formula & symmetry & expt. & theory & remark & formation energy [eV per atom] \\
\hline
tetragonal PbCa$_{4}$Te$_{5}$ & I4/mmm & - & AM05 & doubtful: it includes the strain energy of another functional's geometry & -1.36 \\
AuInTe2 & P1 & - & optB88-vdW & doubtful: it includes the strain energy of another functional's geometry & -0.12 \\
In2Ga2As2PSb & Cmm2 & - & r2SCAN+rVV10 & doubtful: it includes the strain energy of another functional's geometry & -0.30 \\
orthorhombic AgTiB & Cmcm & - & r2SCAN+SOC & - & -0.52 \\
tetragonal In$_{7}$P$_{2}$As$_{2}$Sb$_{3}$ & I$\bar{4}$m2 & - & PET-MAD-S 1.6 (machine-learned potential) & - & -0.28 \\
orthorhombic Ba$_{8}$SbAs$_{3}$ & Amm2 & - & WC & doubtful: it includes the strain energy of another functional's geometry & -0.96 \\
orthorhombic AlIn$_{4}$As$_{5}$ & Imm2 & - & SG4 & - & -0.18 \\
trigonal Ag$_{2}$IrMg$_{6}$ & P$\bar{3}$m1 & - & LAK & - & -0.13 \\
monoclinic Li$_{3}$PSSe$_{3}$ & Cm & - & HSE06 & - & -0.91 \\
orthorhombic HgCd$_{3}$S$_{4}$ & Cmmm & - & PBEsol & - & -0.43 \\
Ca2Au3Si & Pmm2 & - & rMS-RPBEl & - & -0.67 \\
rhombohedral Zn$_{5}$Co & R32 & - & HSE06 & - & 0.10 \\
rhombohedral B$_{7}$N$_{2}$P$_{4}$As & R3m & - & r2SCAN+rVV10 & - & -0.24 \\
orthorhombic Ru$_{2}$YLaGe$_{2}$Si$_{4}$ & Amm2 & - & PET-OMat-S (machine-learned potential) & - & -0.64 \\
rhombohedral AlRu$_{2}$Fe & R$\bar{3}$m & - & HSE06 & - & -0.52 \\
Ba3Rh6Zn2Cd & C2/m & - & PET-OMat-S (machine-learned potential) & - & -0.22 \\
monoclinic Sc$_{4}$GeSe$_{2}$O & P2/m & - & r2SCAN & - & -1.81 \\
orthorhombic Ni$_{2}$W & Immm & - & SevenNet-l3i5 (machine-learned potential) & - & -0.11 \\
monoclinic Al$_{2}$Cd$_{3}$ZnSr$_{2}$Si$_{2}$ & C2 & - & r2SCAN & - & -0.30 \\
BaPdO3 & P63/mmc & - & r2SCAN+rVV10 & - & -1.70 \\
tetragonal AlReGe & P4/nmm & - & PBEsol & - & -0.24 \\
trigonal Ga$_{2}$Pt$_{2}$LaSr & P$\bar{3}$m1 & - & AM05 & - & -0.86 \\
tetragonal SnZn$_{2}$SiN$_{4}$ & I$\bar{4}$ & - & TM & doubtful: it includes the strain energy of another functional's geometry & -0.42 \\
Sr2IrH5 & I4mm & - & PBEsol & - & -0.65 \\
orthorhombic B$_{2}$Al$_{2}$N$_{3}$As & Pmm2 & - & LDA & doubtful: it includes the strain energy of another functional's geometry & -0.72 \\
chalcopyrite CdSiP$_{2}$ & - & formation enthalpy -108.8 kJ/mol & r2SCAN & - & -0.28 \\
tetragonal AlNiPt$_{2}$ & P4/mmm & - & HSE06 & - & -0.76 \\
rhombohedral CdCN$_{2}$ & R$\bar{3}$m & - & RPA@r2SCAN & doubtful: it includes the strain energy of another functional's geometry & 0.11 \\
tetragonal ZrRb$_{2}$Br$_{6}$ & I4/m & - & PET-OMat-S (machine-learned potential) & - & -1.79 \\
monoclinic Zn$_{3}$Hg$_{3}$S$_{4}$Te$_{2}$ & Cm & - & PBEsol & - & -0.36 \\
orthorhombic InZnLa$_{2}$ & Pmm2 & - & HSE06 & - & -0.47 \\
CsSnO6I & P312 & - & SevenNet-0 (machine-learned potential) & - & -1.14 \\